Relaxed structures from a DFT study of Fe on Zn's site at the perfect screw dislocation in ZnSe (F-43m)

They can include metastable forms and reference structures, such as a clean host or a free molecule. Learned potentials proposed many of the starting structures, and made any amorphous part.

The defect in the dipole's cell (FeSe288Zn287, charge +1, net moment 5 μB), relaxed in r2SCAN:
576
Lattice="21.2817 -19.6264 2.0022 20.5827 19.6264 -2.0039 0 0 16.0278" pbc="T T T"
Zn 30.062 10.239 -0.966
Se 13.787 9.344 -0.818
Zn 13.803 6.888 -0.694
Se 27.729 9.461 -0.732
Zn 16.103 10.159 -0.656
Se 16.101 12.61 -0.667
Se 20.755 9.395 -0.563
Zn 23.058 10.242 -0.588
Zn 25.373 13.524 -0.626
Se 18.457 6.094 -0.52
Se 25.416 6.196 -0.528
Zn 20.754 6.945 -0.485
Se 23.062 12.692 -0.546
Zn 18.406 13.446 -0.548
Zn 25.423 3.764 -0.375
Se 18.389 15.897 -0.419
Zn 20.686 16.745 -0.373
Se 23.16 2.878 -0.253
Zn 18.481 3.642 -0.332
Se 20.604 19.193 -0.109
Se 20.964 -0.429 0.073
Zn 16.346 0.347 0.064
Zn 23.236 0.433 0.07
Se 14.085 -0.511 0.163
Se 27.829 -0.379 0.187
Zn 21.036 -2.88 0.334
Se 5.661 2.919 0.307
Se 25.704 -3.645 0.437
Zn 35.932 3.588 0.422
Zn 14.107 -2.93 0.54
Zn 28.03 -2.872 0.554
Se 33.617 2.719 0.62
Zn 7.931 3.797 0.584
Se 7.963 6.225 0.715
Se 30.397 -6.934 0.807
Zn 11.806 -6.168 0.905
Se 11.801 -3.734 0.935
Zn 31.281 6.939 0.89
Zn 32.73 -6.16 1.048
Se 32.723 -3.713 1.007
Se 10.294 9.395 0.956
Se 31.22 9.38 1.005
Zn 10.31 6.938 1.06
Se 9.469 -6.94 1.159
Zn 12.622 10.177 1.157
Se 12.68 2.726 1.318
Se 14.967 6.052 1.343
Se 28.895 6.173 1.269
Zn 26.544 10.276 1.286
Zn 14.931 13.421 1.325
Zn 7.104 -2.854 1.426
Zn 35.038 -2.937 1.41
Fe 28.888 3.768 1.403
Se 17.272 9.348 1.364
Se 24.236 9.442 1.411
Zn 19.577 10.192 1.436
Se 26.555 12.723 1.355
Se 4.775 -3.647 1.535
Zn 14.98 3.585 1.529
Se 21.933 6.142 1.531
Zn 17.274 6.893 1.462
Zn 24.221 7 1.472
Se 19.578 12.644 1.454
Zn 21.882 13.487 1.469
Se 21.863 15.939 1.611
Se 19.675 2.831 1.704
Se 26.634 2.931 1.68
Zn 21.956 3.696 1.717
Se 35.009 -0.509 1.768
Se 6.893 -0.379 1.814
Zn 37.28 0.345 1.891
Zn 2.298 0.433 1.903
Zn 19.789 0.39 2.048
Se 17.517 -0.473 2.09
Se 24.404 -0.387 2.114
Zn 12.789 0.288 2.07
Zn 26.667 0.461 2.15
Zn 8.997 0.632 2.245
Se 20.02 -16.797 2.264
Zn 22.312 -15.936 2.256
Zn 4.486 3.742 2.323
Se 22.288 -13.488 2.439
Se 22.216 -3.683 2.359
Zn 17.566 -2.919 2.368
Zn 24.517 -2.852 2.408
Se 37.116 2.778 2.379
Zn 17.637 -12.732 2.502
Zn 24.589 -12.638 2.503
Zn 19.935 -9.435 2.531
Se 19.93 -6.981 2.511
Zn 22.236 -6.14 2.501
Se 15.274 -3.765 2.535
Se 15.321 -13.576 2.618
Se 17.625 -10.279 2.6
Se 24.589 -10.186 2.562
Se 26.904 -6.898 2.619
Zn 15.283 -6.206 2.634
Se 29.236 -3.629 2.611
Se 9.143 3.006 2.612
Zn 26.901 -9.354 2.689
Se 31.687 -0.418 2.699
Zn 32.509 3.65 2.702
Zn 12.978 -9.456 2.803
Zn 29.233 -6.1 2.776
Se 12.964 -7.013 2.879
Se 32.411 6.091 2.858
Zn 10.651 -2.852 2.966
Zn 31.577 -2.837 2.982
Se 33.895 -6.997 3.08
Se 11.477 6.088 3.11
Zn 30.059 10.232 3.051
Zn 8.301 -6.094 3.201
Se 10.78 -0.455 3.227
Zn 11.524 3.628 3.224
Se 13.787 9.344 3.189
Zn 13.803 6.888 3.313
Zn 27.689 7.018 3.322
Se 27.725 9.45 3.261
Se 16.1 12.61 3.34
Se 36.204 -3.759 3.422
Se 8.307 -3.635 3.371
Se 30.056 3.014 3.366
Se 20.755 9.394 3.444
Zn 16.103 10.159 3.352
Zn 23.057 10.241 3.423
Zn 25.372 13.524 3.382
Se 18.457 6.092 3.487
Se 25.399 6.178 3.475
Zn 20.753 6.944 3.526
Se 23.062 12.691 3.461
Zn 18.405 13.446 3.459
Zn 38.5 -2.92 3.596
Zn 3.584 -2.849 3.571
Se 16.192 2.781 3.588
Se 18.389 15.897 3.588
Zn 20.686 16.745 3.634
Se 23.136 2.869 3.741
Zn 18.481 3.641 3.676
Zn 25.397 3.749 3.696
Zn 33.733 0.287 3.849
Zn 29.946 0.594 3.815
Se 38.443 -0.474 3.872
Se 3.463 -0.398 3.874
Zn 40.721 0.388 3.923
Zn 5.72 0.497 3.867
Se 20.604 19.193 3.898
Se 20.955 -0.434 4.079
Zn 16.345 0.346 4.071
Zn 23.225 0.427 4.088
Se 23.485 -16.753 4.238
Se 14.084 -0.512 4.169
Se 27.828 -0.379 4.204
Zn 18.834 -15.987 4.298
Zn 21.033 -2.884 4.343
Se 5.661 2.918 4.314
Se 18.739 -3.73 4.381
Se 25.704 -3.645 4.445
Zn 35.907 3.585 4.433
Se 18.807 -13.536 4.485
Se 25.762 -13.442 4.507
Zn 21.113 -12.687 4.453
Se 21.106 -10.235 4.531
Se 23.411 -6.936 4.517
Zn 18.757 -6.18 4.513
Zn 14.106 -2.931 4.547
Zn 16.46 -9.466 4.618
Zn 23.414 -9.392 4.558
Se 16.451 -7.019 4.627
Zn 25.722 -6.109 4.599
Zn 28.033 -2.879 4.565
Se 33.588 2.724 4.633
Zn 7.931 3.796 4.591
Zn 14.17 -12.733 4.655
Zn 28.065 -12.605 4.701
Se 28.072 -10.16 4.712
Se 7.963 6.224 4.722
Se 14.139 -10.286 4.78
Se 30.397 -6.937 4.815
Zn 30.406 -9.395 4.926
Zn 11.804 -6.171 4.913
Se 11.799 -3.736 4.941
Zn 31.248 6.947 4.919
Se 32.724 -3.719 5.012
Se 10.294 9.393 4.963
Se 31.228 9.393 5.016
Zn 32.731 -6.163 5.053
Zn 10.31 6.937 5.067
Se 9.466 -6.945 5.164
Zn 12.622 10.176 5.164
Se 12.68 2.725 5.325
Se 28.9 6.222 5.276
Zn 26.549 10.271 5.293
Zn 14.931 13.422 5.331
Zn 7.103 -2.855 5.433
Zn 35.035 -2.932 5.415
Se 14.967 6.052 5.35
Se 17.272 9.347 5.371
Se 24.239 9.437 5.416
Zn 19.577 10.191 5.444
Se 26.556 12.719 5.358
Se 4.775 -3.647 5.542
Zn 14.981 3.585 5.537
Zn 28.828 3.808 5.455
Se 21.934 6.138 5.54
Zn 17.274 6.892 5.47
Zn 24.226 6.993 5.49
Se 19.578 12.644 5.462
Zn 21.882 13.487 5.477
Se 21.863 15.939 5.618
Se 19.674 2.83 5.712
Se 26.582 2.907 5.687
Zn 21.957 3.691 5.73
Se 35.006 -0.505 5.775
Se 6.893 -0.38 5.821
Zn 37.276 0.345 5.897
Zn 2.298 0.433 5.91
Se 17.515 -0.473 6.097
Se 24.391 -0.402 6.121
Zn 12.789 0.288 6.077
Zn 19.787 0.389 6.057
Zn 26.642 0.482 6.16
Se 20.017 -16.797 6.27
Zn 22.31 -15.937 6.262
Zn 8.997 0.632 6.252
Zn 4.486 3.741 6.33
Se 22.286 -13.489 6.446
Se 22.21 -3.69 6.366
Zn 17.566 -2.918 6.375
Zn 24.511 -2.858 6.418
Se 37.112 2.779 6.38
Zn 17.631 -12.736 6.51
Zn 24.588 -12.639 6.51
Zn 19.932 -9.438 6.538
Se 19.927 -6.985 6.518
Zn 22.232 -6.145 6.508
Se 15.274 -3.762 6.542
Se 15.315 -13.578 6.627
Se 17.623 -10.282 6.606
Se 24.588 -10.188 6.569
Se 26.902 -6.901 6.626
Zn 15.285 -6.203 6.641
Se 29.236 -3.637 6.619
Se 9.143 3.006 6.619
Zn 26.9 -9.356 6.696
Se 31.689 -0.441 6.71
Zn 12.98 -9.45 6.814
Zn 29.231 -6.105 6.783
Zn 32.456 3.638 6.752
Se 12.967 -7.007 6.887
Se 32.412 6.09 6.867
Zn 10.651 -2.853 6.973
Zn 31.578 -2.847 6.991
Se 33.895 -6.999 7.086
Se 11.477 6.088 7.118
Zn 30.058 10.239 7.058
Zn 8.301 -6.095 7.208
Se 10.78 -0.455 7.233
Zn 11.525 3.628 7.232
Se 13.787 9.344 7.197
Zn 13.804 6.888 7.32
Zn 27.709 7.028 7.306
Se 27.725 9.465 7.276
Se 16.1 12.61 7.346
Se 36.204 -3.759 7.426
Se 8.307 -3.635 7.377
Se 30.078 3.001 7.389
Zn 16.103 10.159 7.359
Zn 23.061 10.238 7.429
Zn 25.375 13.522 7.387
Se 18.458 6.092 7.495
Se 25.412 6.183 7.485
Zn 20.756 6.942 7.534
Se 20.757 9.392 7.451
Se 23.063 12.689 7.467
Zn 18.405 13.447 7.466
Zn 38.499 -2.919 7.602
Zn 3.584 -2.849 7.579
Se 16.192 2.781 7.595
Se 18.388 15.897 7.594
Zn 20.685 16.746 7.641
Zn 18.482 3.64 7.684
Zn 25.407 3.745 7.683
Zn 29.933 0.62 7.767
Se 23.135 2.872 7.755
Se 38.445 -0.473 7.877
Se 3.463 -0.398 7.881
Zn 33.719 0.288 7.862
Zn 40.722 0.389 7.929
Zn 5.72 0.497 7.874
Se 20.604 19.194 7.905
Se 20.953 -0.434 8.087
Zn 16.345 0.347 8.079
Zn 23.224 0.43 8.093
Se 23.485 -16.753 8.244
Se 14.084 -0.51 8.177
Se 27.828 -0.384 8.195
Zn 18.829 -15.988 8.303
Zn 21.032 -2.884 8.35
Se 5.661 2.918 8.32
Se 18.738 -3.73 8.389
Zn 35.916 3.585 8.44
Se 18.806 -13.537 8.492
Se 25.761 -13.442 8.514
Zn 21.112 -12.688 8.459
Se 21.105 -10.236 8.538
Se 23.41 -6.938 8.523
Zn 18.757 -6.18 8.52
Se 25.703 -3.649 8.451
Zn 16.46 -9.467 8.626
Zn 23.413 -9.393 8.565
Se 16.452 -7.019 8.634
Zn 25.721 -6.11 8.606
Zn 14.107 -2.929 8.554
Zn 28.03 -2.868 8.566
Se 33.61 2.722 8.648
Zn 7.931 3.797 8.598
Zn 14.163 -12.736 8.665
Zn 28.065 -12.606 8.707
Se 28.071 -10.161 8.719
Se 7.963 6.225 8.729
Se 14.141 -10.286 8.787
Se 30.397 -6.94 8.822
Zn 30.405 -9.397 8.933
Zn 11.805 -6.167 8.921
Se 11.8 -3.732 8.948
Zn 31.244 6.947 8.917
Se 32.727 -3.726 9.022
Se 10.293 9.394 8.971
Se 31.229 9.395 9.022
Zn 32.731 -6.168 9.061
Zn 10.31 6.938 9.074
Se 9.468 -6.938 9.172
Zn 12.622 10.176 9.172
Se 12.681 2.727 9.333
Se 28.901 6.221 9.28
Zn 26.55 10.278 9.301
Zn 14.931 13.42 9.339
Zn 7.104 -2.854 9.44
Zn 35.036 -2.935 9.421
Zn 28.863 3.796 9.427
Se 14.968 6.053 9.358
Se 17.274 9.348 9.377
Se 24.241 9.44 9.425
Zn 19.579 10.191 9.45
Se 26.556 12.726 9.368
Se 4.776 -3.648 9.548
Zn 14.982 3.586 9.545
Se 21.939 6.139 9.548
Zn 17.276 6.892 9.477
Zn 24.234 6.994 9.489
Se 19.579 12.644 9.468
Zn 21.884 13.487 9.483
Se 21.864 15.939 9.624
Se 19.674 2.831 9.722
Se 26.599 2.914 9.688
Zn 21.958 3.692 9.737
Se 35.013 -0.509 9.777
Se 6.893 -0.379 9.828
Zn 37.28 0.345 9.903
Zn 2.299 0.433 9.917
Se 17.516 -0.472 10.105
Se 24.398 -0.399 10.125
Zn 12.79 0.29 10.085
Zn 19.788 0.39 10.064
Zn 26.652 0.491 10.147
Se 20.018 -16.797 10.273
Zn 22.31 -15.937 10.268
Zn 8.997 0.633 10.259
Zn 4.486 3.742 10.336
Se 22.212 -3.688 10.373
Zn 17.567 -2.917 10.382
Zn 24.512 -2.854 10.421
Se 37.125 2.779 10.387
Se 22.287 -13.488 10.452
Zn 17.633 -12.734 10.517
Zn 24.588 -12.639 10.516
Zn 19.934 -9.437 10.545
Se 19.929 -6.984 10.525
Zn 22.233 -6.143 10.515
Se 15.275 -3.761 10.549
Se 15.32 -13.577 10.633
Se 17.625 -10.281 10.614
Se 24.588 -10.188 10.576
Se 26.902 -6.901 10.632
Zn 15.286 -6.202 10.648
Se 29.235 -3.635 10.622
Se 9.143 3.007 10.626
Zn 26.9 -9.356 10.702
Se 31.699 -0.446 10.725
Zn 32.465 3.635 10.747
Zn 12.979 -9.449 10.818
Zn 29.23 -6.102 10.788
Se 12.969 -7.005 10.894
Se 32.415 6.089 10.868
Zn 10.652 -2.85 10.98
Zn 31.578 -2.85 10.996
Se 33.894 -6.999 11.097
Se 11.477 6.089 11.125
Zn 30.059 10.242 11.059
Zn 8.302 -6.091 11.215
Se 10.781 -0.452 11.241
Zn 11.524 3.629 11.238
Se 13.787 9.345 11.204
Zn 13.803 6.888 11.327
Zn 27.714 7.028 11.296
Se 27.726 9.466 11.284
Se 36.204 -3.761 11.434
Se 8.307 -3.631 11.385
Se 30.086 2.998 11.41
Zn 16.103 10.159 11.365
Zn 23.061 10.241 11.433
Se 16.1 12.61 11.353
Zn 25.375 13.523 11.396
Se 18.46 6.093 11.503
Se 25.417 6.185 11.491
Zn 20.759 6.943 11.539
Se 20.758 9.394 11.458
Se 23.063 12.691 11.475
Zn 18.406 13.447 11.472
Zn 38.499 -2.92 11.609
Zn 3.585 -2.849 11.585
Se 16.195 2.782 11.604
Se 18.389 15.897 11.601
Zn 20.686 16.746 11.648
Zn 18.485 3.642 11.693
Zn 25.418 3.745 11.671
Zn 29.945 0.617 11.782
Se 23.145 2.874 11.762
Se 38.445 -0.473 11.885
Se 3.463 -0.398 11.888
Zn 33.732 0.272 11.86
Zn 40.723 0.389 11.937
Zn 5.72 0.498 11.881
Se 20.604 19.193 11.912
Se 20.959 -0.432 12.094
Zn 16.347 0.348 12.086
Zn 23.231 0.432 12.094
Se 14.086 -0.509 12.184
Se 27.833 -0.382 12.195
Se 23.485 -16.753 12.25
Zn 18.839 -15.986 12.31
Se 5.661 2.919 12.328
Se 18.74 -3.729 12.395
Zn 21.034 -2.882 12.355
Zn 35.933 3.589 12.442
Se 18.81 -13.535 12.498
Se 25.762 -13.442 12.521
Zn 21.115 -12.686 12.466
Se 21.107 -10.234 12.545
Se 23.411 -6.937 12.53
Zn 18.759 -6.179 12.526
Se 25.705 -3.647 12.456
Zn 16.461 -9.465 12.632
Zn 23.415 -9.391 12.572
Se 16.454 -7.017 12.641
Zn 25.722 -6.108 12.612
Zn 14.108 -2.928 12.561
Zn 28.031 -2.864 12.568
Se 33.625 2.72 12.643
Zn 7.931 3.798 12.605
Zn 14.165 -12.735 12.667
Zn 28.065 -12.604 12.715
Se 28.071 -10.159 12.726
Se 7.963 6.225 12.736
Se 14.143 -10.285 12.793
Se 30.397 -6.936 12.829
Zn 30.405 -9.394 12.94
Zn 11.806 -6.166 12.927
Zn 31.253 6.952 12.907
Se 11.801 -3.731 12.956
Se 32.725 -3.72 13.034
Se 10.293 9.395 12.977
Se 31.231 9.397 13.025
Zn 32.73 -6.164 13.071
Zn 10.31 6.939 13.081
Se 9.469 -6.936 13.179
Zn 12.622 10.177 13.179
Se 12.68 2.726 13.339
Se 28.908 6.225 13.285
Zn 26.551 10.275 13.305
Zn 14.932 13.42 13.346
Zn 7.104 -2.853 13.447
Zn 35.038 -2.94 13.43
Zn 28.862 3.805 13.407
Se 14.967 6.053 13.364
Se 17.273 9.348 13.384
Se 24.241 9.443 13.432
Se 26.557 12.723 13.377
Zn 17.274 6.893 13.482
Zn 24.233 6.999 13.486
Zn 19.578 10.192 13.455
Se 19.579 12.645 13.475
Zn 21.883 13.488 13.489
Se 4.776 -3.647 13.556
Zn 14.98 3.586 13.551
Se 21.942 6.141 13.556
Se 21.864 15.94 13.631
Se 19.683 2.833 13.731
Se 26.609 2.912 13.692
Zn 21.968 3.694 13.742
Se 35.014 -0.512 13.785
Se 6.893 -0.379 13.835
Zn 37.282 0.345 13.911
Zn 2.299 0.434 13.924
Se 17.52 -0.471 14.112
Se 24.406 -0.396 14.131
Zn 12.789 0.289 14.091
Zn 19.792 0.391 14.07
Zn 26.663 0.486 14.146
Se 20.022 -16.796 14.282
Zn 22.313 -15.936 14.275
Zn 8.997 0.633 14.266
Zn 4.486 3.742 14.344
Se 22.214 -3.686 14.379
Zn 17.569 -2.916 14.389
Zn 24.514 -2.853 14.426
Se 37.126 2.779 14.396
Se 22.289 -13.487 14.459
Zn 17.638 -12.732 14.523
Zn 24.59 -12.637 14.524
Se 19.93 -6.982 14.532
Zn 22.234 -6.142 14.521
Se 15.324 -13.575 14.637
Se 17.626 -10.279 14.621
Se 24.59 -10.186 14.583
Zn 19.935 -9.435 14.552
Se 26.904 -6.897 14.639
Se 15.277 -3.761 14.556
Se 29.235 -3.626 14.63
Se 9.142 3.006 14.633
Zn 26.901 -9.353 14.71
Zn 15.287 -6.202 14.654
Se 31.688 -0.417 14.733
Zn 32.537 3.651 14.724
Zn 12.983 -9.447 14.822
Zn 29.232 -6.096 14.795
Se 12.97 -7.004 14.9
Se 32.416 6.089 14.865
Zn 10.652 -2.851 14.987
Zn 31.575 -2.834 15.001
Se 33.895 -6.998 15.104
Se 11.477 6.089 15.131
Zn 8.302 -6.092 15.221
Se 10.78 -0.453 15.248
Zn 11.524 3.629 15.245
Zn 27.706 7.03 15.281
Se 36.205 -3.761 15.443
Se 8.307 -3.633 15.392
Se 30.073 3.011 15.457
Zn 38.5 -2.921 15.617
Zn 3.585 -2.848 15.592
Se 16.192 2.781 15.609
Se 38.444 -0.474 15.894
Se 3.463 -0.398 15.895
Zn 33.741 0.271 15.862
Zn 40.722 0.389 15.944
Zn 5.72 0.498 15.888
Zn 29.964 0.595 15.883
Se 23.486 -16.752 16.258
Zn 18.841 -15.986 16.318
Se 18.742 -3.727 16.403
Se 18.81 -13.535 16.506
Se 25.762 -13.441 16.528
Zn 21.116 -12.685 16.473
Se 23.412 -6.935 16.537
Zn 18.759 -6.178 16.534
Se 21.108 -10.233 16.552
Zn 16.462 -9.465 16.639
Zn 23.415 -9.391 16.579
Se 16.453 -7.018 16.648
Zn 25.722 -6.108 16.62
Zn 14.177 -12.733 16.672
Zn 28.066 -12.604 16.722
Se 28.072 -10.158 16.733
Se 14.141 -10.286 16.799
Zn 30.406 -9.393 16.947
